Computed values

Crystal  Space group  Theory  Mean F–neighbor distance (4 nearest neighbors) [Å]
monoclinic La4N3F3  P2/m, no. 10  GGA-PBEsol  2.656